First-principles data

a-InGaZnO (In:Ga:Zn = 2:1:3), O atom (bonded to 2 In and 2 Zn; 3.61 Å from the defect) at an O vacancy holding two H (charge 0; as two H on metals; the missing O was bonded to 3 In and 1 Zn; nearest metals In at 2.0 Å, In at 2.1 Å, Zn at 2.5 Å, In at 2.6 Å and Zn at 3.2 Å) by LAK on r2SCAN geometries (remark: such values missed their lab check; a learned potential made the glass) → ¹⁷O QCC (C_Q) -1.45 MHz
amorphous In-Ga oxide (In:Ga = 1:2), O atom (bonded to 1 In and 3 Ga at 1.87 to 2.31 Å), defect-free, quenched sample 3 by r2SCAN meta-GGA (remark: such values missed their lab check; a learned potential made the glass) → ¹⁷O QCC (C_Q) -3.18 MHz, quadrupolar asymmetry parameter η_Q 0.35
a-In-Zn-O (cation ratio In:Zn = 5:1), O atom (bonded to 2 In and 2 Zn; 3.31 Å from the defect) at an O vacancy (charge 0; the missing O was bonded to 2 In and 2 Zn; nearest metals In at 1.6 Å, Zn at 1.9 Å, In at 2.2 Å, Zn at 2.7 Å and In at 3.8 Å) by HSE06 on r2SCAN geometries (remark: such values missed their lab check; a learned potential made the glass; it may ionize in a larger cell) → ¹⁷O QCC (C_Q) 1.35 MHz
a-InGaZnO (In:Ga:Zn = 3:2:1), O atom (bonded to 3 In and 1 Zn; 2.82 Å from the defect) at interstitial H (charge -1; as a hydroxyl; nearest metals Ga at 2.5 Å, In at 2.7 Å, In at 2.9 Å, In at 2.9 Å and In at 3.0 Å) by r2SCAN meta-GGA (remark: such values missed their lab check; a learned potential made the glass; it may ionize in a larger cell; metals trap two of the electrons, and in HSE06 such forms are almost never as stable as charge +1; includes a lasting rearrangement of the glass) → ¹⁷O QCC (C_Q) -2.69 MHz, quadrupolar asymmetry parameter η_Q 0.67
a-InGaZnO (In:Ga:Zn = 1:4:1), O atom (bonded to 1 In and 3 Ga at 1.82 to 2.34 Å), quenched structure 3, no defects by r2SCAN meta-GGA (remark: such values missed their lab check; a learned potential made the glass) → ¹⁷O QCC (C_Q) -3.64 MHz, quadrupolar asymmetry parameter η_Q 0.72
a-In-Ga-O (cation ratio In:Ga = 3:1), O atom (bonded to 3 In and 1 Ga; 3.50 Å from the defect) at an O vacancy (charge 0; the missing O was bonded to 3 In; nearest metals In at 1.6 Å, In at 1.8 Å, In at 2.3 Å, Ga at 3.6 Å and In at 3.8 Å) by HSE06 on r2SCAN geometries (remark: such values missed their lab check; a learned potential made the glass) → ¹⁷O QCC (C_Q) 3.17 MHz
a-Ga-Zn-O (cation ratio Ga:Zn = 1:2), O atom (neighbours Ga at 1.87 Å (which has 4 O), Zn at 1.96 Å (4 O), Zn at 2.03 Å (4 O), Zn at 2.12 Å (4 O); 2.69 Å from the defect) at an O vacancy (charge +2; the missing O was bonded to 1 Ga and 2 Zn; nearest metals Zn at 2.3 Å, Zn at 2.6 Å, Ga at 2.9 Å, Zn at 3.1 Å and Zn at 3.1 Å) by HSE06 on r2SCAN geometries (remark: such values missed their lab check; a learned potential made the glass) → ¹⁷O QCC (C_Q) 2.76 MHz, quadrupolar asymmetry parameter η_Q 0.83
a-InGaZnO (In:Ga:Zn = 1:3:6), O atom (bonded to 1 In, 1 Ga and 2 Zn; 2.95 Å from the defect) at an O vacancy holding two H (charge +2; as one H on metal and a hydroxyl; the missing O was bonded to 1 Ga and 3 Zn; nearest metals Ga at 1.6 Å, Zn at 2.1 Å, Zn at 2.1 Å, Zn at 2.6 Å and In at 3.4 Å) by LAK on r2SCAN geometries (remark: such values missed their lab check; a learned potential made the glass) → ¹⁷O QCC (C_Q) 2.90 MHz
amorphous In-Ga-Zn oxide (In:Ga:Zn = 1:2:1), O atom (bonded to 1 In, 1 Ga and 1 Zn; 3.26 Å from the defect) at an O vacancy with one H 3.9 Å away (charge -1; as H on metal; the missing O was bonded to 1 In and 2 Ga; the metals nearest to the vacant site are In at 1.4 Å, Ga at 1.7 Å, Zn at 2.2 Å, Ga at 2.8 Å and Zn at 3.6 Å) by LAK on r2SCAN geometries (remark: such values missed their lab check; a learned potential made the glass; metals trap two of the electrons, and in HSE06 such forms are almost never as stable as charge +1) → ¹⁷O QCC (C_Q) -3.28 MHz
a-InGaZnO (In:Ga:Zn = 3:1:1), O atom (bonded to 3 In and 1 Zn; 3.98 Å from the defect) at interstitial H (charge +1; as a hydroxyl; nearest metals Zn at 2.4 Å, In at 2.6 Å, In at 2.7 Å, In at 2.8 Å and In at 3.4 Å) by HSE06 on r2SCAN geometries (remark: such values missed their lab check; a learned potential made the glass) → ¹⁷O QCC (C_Q) -2.16 MHz
a-InGaZnO (In:Ga:Zn = 1:1:4), O atom (bonded to 4 Zn; 3.55 Å from the defect) at an O vacancy (charge +2; the missing O was bonded to 1 Ga and 2 Zn; nearest metals Zn at 2.1 Å, Zn at 2.3 Å, Ga at 2.9 Å, Zn at 3.1 Å and Zn at 3.2 Å) by r2SCAN meta-GGA (remark: such values missed their lab check; a learned potential made the glass) → ¹⁷O QCC (C_Q) 1.18 MHz, quadrupolar asymmetry parameter η_Q 0.70
a-In-Zn-O (cation ratio In:Zn = 1:5), O atom (bonded to 1 In and 3 Zn at 1.93 to 2.23 Å), quenched structure 6, no defects by HSE06 on r2SCAN geometries (remark: such values missed their lab check; a learned potential made the glass) → ¹⁷O QCC (C_Q) -1.88 MHz